r²SCAN+rVV10 run on clean Si(100)-p(2×2) with buckled dimers, gain peak (mostly the antisymmetric deformation of CH3 bonded to N; the 3rd highest in wavenumber of 3 such) in the infrared difference spectrum (after less before, reacting groups only, field normal to the surface, 20 cm-1 line width) of the step Hf(NEtMe)4 → Hf(NEtMe)3* + NEtMe*, supercell cross-section 1.2 nm² (remark: not checked against measurements; this method's intensities are noisy on Si and Ge, and weak ones by twofold or more; the product may have lower forms) finished: IR intensity gain per cell, expressed as a single line of equal peak height = 9.3 km/mol